compound	space group	method	remark	magnetic moment per atom [μB per atom]
Ti$_{4}$Hf$_{2}$GaBiO$_{16}$	P2/c	r2SCAN+rVV10	-	0.0
MgCu4P2	R-3m	r²SCAN	-	0.0
ZnCdO$_{2}$	R$\bar{3}$m	HSE	-	0.0
Ga$_{2}$Li$_{3}$N$_{3}$	P6$_{3}$mc	HSE	-	0.0
TaNaSe$_{2}$	P$\bar{6}$m2	r2SCAN+rVV10	-	0.0
InPt$_{2}$Pa	Pnma	r²SCAN	-	0.0
Li$_{2}$N$_{2}$H$_{6}$Te	C2/m	vdW-DF3-opt2	-	0.0
In3Si4S3	P-3m1	r2SCAN+rVV10	-	0.0
AlGa$_{3}$Rh$_{2}$Co$_{2}$	Pn$\bar{3}$m	r²SCAN	-	0.0
ScAlWO6	P-31c	r²SCAN	-	0.0
DyNaO$_{2}$	Fd$\bar{3}$m	r2SCAN+rVV10	4f moments left out	0.0
Ba2AgO3	C2/m	r2SCAN+rVV10	the magnetic order is undecided	0.1
HfGe$_{2}$N$_{4}$	P4$_{1}$22	r²SCAN	-	0.0
IrSnMg$_{2}$SbO$_{8}$	C2	HSE	-	0.0
MoTa$_{3}$S$_{8}$	Pm	r2SCAN+rVV10	the magnetic order is undecided	0.1
Al$_{6}$TeO$_{12}$	R$\bar{3}$	r²SCAN	-	0.0
Ru$_{50}$Re$_{9}$Ca	Pm	r²SCAN	-	0.0
AlSi$_{2}$C$_{2}$N	Cmc2$_{1}$	r²SCAN	-	0.0
Hf$_{2}$YKTe$_{2}$O$_{12}$	P$\bar{3}$	r²SCAN	-	0.0
SrIrSn2	Cmcm	rev-vdW-DF2	-	0.0
ReTi$_{47}$Ge$_{48}$	Pm	r²SCAN	-	0.0
PtPd$_{2}$Rh$_{4}$	R$\bar{3}$m	r²SCAN	the magnetic order is undecided	0.0
paraelectric barium monoaluminate	-	r2SCAN+rVV10	-	0.0
PbCd2O4	Pbam	r²SCAN	-	0.0
SnAlInZnN$_{4}$	P2$_{1}$	r2SCAN+rVV10	-	0.0
PdRe$_{2}$Ta$_{5}$	P4/mmm	r²SCAN	-	0.0
Al$_{6}$Fe$_{5}$Mn	Cmmm	r²SCAN	-	0.0
Sn$_{4}$HgMg$_{3}$As$_{8}$	P$\bar{4}$	r2SCANh	-	0.0
TiCuAl2	P4/mmm	r²SCAN	-	0.0
silver(I) nitrate	Pbca	r2SCAN+rVV10	-	0.0
Sr2Mo3O8	R3m	HSE	-	0.0
PtCdMgO$_{4}$	Cc	r²SCAN	-	0.0